formula  system  theory  remark  nuclear quadrupole coupling constant C_Q of ¹⁷O [MHz]
amorphous InGaZnO4 of low density (5.24 g/cm³)  O atom (bonded to 3 In and 1 Ga at 1.85 to 2.64 Å), defect-free, quenched sample 4  LAK on r²SCAN geometries  such values missed their lab check; a learned potential made the glass; the sign means little, as η is near 1  2.77